First-principles data

1. Ni₃C (#182): PET-OMat-S (machine-learned potential) formation energy from the elements 0.03 eV atom⁻¹ [expt.: Ni3C (R-3c): formation enthalpy 9.2 kcal/mol (298 K)]